DFT results

compound & symmetry & system & functional & remark & surface energy σ [J/m2] \\
\hline
W5Ag & Cmmm & (100) surface, 9.1 Å film & DFT (r2SCAN) & - & 2.76 \\
Y$_6$N$_5$F & #12 & (010)-oriented surface, thickness t = 10.3 Å & AM05 & doubtful: it includes the strain energy of another functional's geometry & 2.75 \\
magnesium telluride MgTe & #136 & (100)-oriented surface, thickness t = 3.9 Å & PET-OMat-S+D3(BJ) (machine-learned potential) & - & 0.35 \\
(101)-oriented SrGaAlSe4 surface & #125 & 9.6 Å film & PBEsol+D3 & doubtful: it includes the strain energy of another functional's geometry & 0.80 \\
cadmium zinc sulfide Cd$_2$ZnS$_3$ & #186 & (10$\bar{1}$0)-oriented surface, thickness t = 10.4 Å & Stillinger-Weber (force field) & - & 0.83 \\
FePt5 & P4/mmm & (110) surface, 7.7 Å film & SCAN+rVV10 & doubtful: it includes the strain energy of another functional's geometry & 2.45 \\
MgBi$_2$ intermetallic & #12 & (100)-oriented surface, thickness t = 10.2 Å & vdW-DF3-opt2 & doubtful: it includes the strain energy of another functional's geometry & 0.49 \\
V$_2$NiCu intermetallic & #123 & (110)-oriented surface, thickness t = 3.5 Å & DFT (PBEsol) & - & 2.60 \\
Cd2Hg3Te5 & Imm2 & (100) surface, 9.2 Å film & PBEsol+D3 & doubtful: it includes the strain energy of another functional's geometry & 0.40 \\
Sc5FeZn4 & P4/mmm & (110) surface, 6.8 Å film & HSE12 & doubtful: it includes the strain energy of another functional's geometry & 1.26 \\
Ca$_4$N$_2$ClI & #166 & (11$\bar{2}$0)-oriented surface, thickness t = 9.2 Å & SOGGA & doubtful: it includes the strain energy of another functional's geometry & 0.84 \\
Ba$_4$Mg$_3$Ag intermetallic & #123 & (110)-oriented surface, thickness t = 11.9 Å & DFT (r2SCAN) & - & 0.43 \\
LaCoNiAs2 & I-4m2 & (100) surface, 4.1 Å film & DFT (r2SCAN) & doubtful: it includes the strain energy of another functional's geometry & 1.01 \\
Ir2PdNi & R-3m & (11-20) surface, 4.0 Å film & vdW-DF-cx & doubtful: it includes the strain energy of another functional's geometry & 3.27 \\
Pt$_3$Sn$_4$ intermetallic & #12 & (001)-oriented surface, thickness t = 5.4 Å & HSE12s & doubtful: it includes the strain energy of another functional's geometry & 0.83 \\
Ti10Sn7 & P-31m & (11-20) surface, 8.1 Å film & HISS & doubtful: it includes the strain energy of another functional's geometry & 1.73 \\